Computed values

formula; system; method; remark; thermochemical threshold energy at 0 K [eV]
gas-phase dissociative ionization e⁻ + Ag(MeCp) → Ag + MeCp⁺ + 2 e⁻; -; ωB97M-V//ωB97X-D3(BJ); "not checked against measurements; a ground state's spin is unsure"; 9.43
gas-phase dissociative electron attachment e⁻ + RuCpMe(CO)2 → RuCpMe(CO)⁻ + CO; -; B2GP-PLYP-D3(BJ)//ωB97X-D3(BJ); not checked against measurements; 0.94
the gas-phase dissociative electron attachment e⁻ + Mo(CO)(CNMe) → Mo(CO) + CNMe⁻ (as loosely held pieces); CNMe: methyl isocyanide; r²SCAN-D4//ωB97X-D3(BJ); "not checked against measurements; a ground state's spin is unsure"; 2.07
gas-phase dissociative ionization e⁻ + Rh(C4H6) → Rh⁺ + 1,3-C4H6 + 2 e⁻; ligand: butadiene; ωB97M-V//ωB97X-D3(BJ); "not checked against measurements; unsure, as CCSD(T) disagrees; an atom's spin-orbit lowering may be too small"; 9.20